Calculated properties

bare (110)-oriented Ta, band of the bend of CH bonded to two C and two Ta (mixed with the C-C stretch of CH bonded to two C and two Ta; the 3rd highest in wavenumber of 9 such; one mode per cell) at the reacting site after the step RuCp2 → Ru(C5H5)* + C5H5*, in-plane cell area of 1.2 nm² by r2SCAN+rVV10 (remark: the product may have lower forms) → share of the named motion in the band 74 %
α-cristobalite SiO2(101) with a single-silanol density of 4.9 nm⁻², band of the bend of OH bonded to Si (mixed with the Si-O stretch of OH bonded to Si; motion of the slab's own bonds; one mode per cell) at the reacting site before the step O-H* + Ir(EtCp)(cod) → O-Ir(cod)* + EtCpH (cod = 1,5-cyclooctadiene), in-plane cell area of 1.6 nm² by r2SCAN+rVV10 → share of the named motion in the band 61 %
β-Si3N4(0001) (NH2: 6.0 nm⁻², NH: 6.0 nm⁻²), band of the bend of CH bonded to two C and Hf (mixed with the C-C stretch of CH bonded to two C and Hf; C-C stretch of CH3 bonded to C; the highest in wavenumber of 5 such; one mode per cell) at the reacting site after the step N-H* + Hf(MeCp)2Me(OMe) → N-Hf(MeCp)2(OMe)* + CH4, in-plane cell area of 1.5 nm² by r2SCAN+rVV10 (remark: the product may have lower forms) → share of the named motion in the band 40 %
hydroxylated (-111) surface of monoclinic ZrO2 with 4.5 bridging OH groups per nm², band of the rock of CH3 bonded to Si (the higher in wavenumber of 2 such; 3 modes per cell) at the reacting site after the step O-H* + SiMe3(NMe2) → O-SiMe3* + HNMe2, in-plane cell area of 1.3 nm² by r2SCAN+rVV10 (remark: the product may have lower forms) → share of the named motion in the band 71 %
clean MgO(100), band of the rock of CH3 bonded to Si (mixed with the antisymmetric Si-C stretch of CH3 bonded to Si; the 2nd highest in wavenumber of 3 such; one mode per cell) at the reacting site after the step SiMe3(NMe2) → SiMe3* + NMe2*, in-plane cell area of 1.4 nm² by r2SCAN+rVV10 (remark: the product may have lower forms) → share of the named motion in the band 46 %
bare (111)-oriented Al, band of the bend of CH bonded to two C (the 5th highest in wavenumber of 6 such; 3 modes per cell) at the reacting site after the step RuCp2 → Ru(C5H5)* + C5H5*, in-plane cell area of 1.1 nm² by r2SCAN+rVV10 (remark: the product may have lower forms) → share of the named motion in the band 73 %
bare AlN(10-10), band of the rock of CH3 bonded to N (mixed with the antisymmetric N-C stretch of CH3 bonded to N; the lower in wavenumber of 2 such; 12 modes per cell) at the reacting site after the step Hf(NMe2)4 → Hf(NMe2)3* + NMe2*, 0.9 nm² cell by r2SCAN+rVV10 (remark: the product may have lower forms) → share of the named motion in the band 77 %
HfO2 (amorphous, surface OH: 6.7 nm⁻²), band of the antisymmetric Hf-O stretch of OH bonded to two Hf (mixed with the bend of OH bonded to two Hf; the higher in wavenumber of 2 such; one mode per cell) at the reacting site before the step O-HfCl3* + H2O → O-HfCl2(OH)* + HCl (earlier: HfCl4 binds at O-H and loses Cl as HCl), in-plane cell area of 1.2 nm² by r2SCAN+rVV10 (remark: one small patch, and a learned potential made the glass; less sure, as it couples to atoms that were held) → share of the named motion in the band 60 %